CuLaOS(11-20) slab in P-6m2, hexagonal, 8.0 Å thick by PBE+U+D3 => surface energy 0.5 J/m2
CoF4Ni in Cmmm, orthorhombic by DFT-PBE => spin polarisation near the Fermi level -47.54 %, largest spin moment on one atom 2.512 μB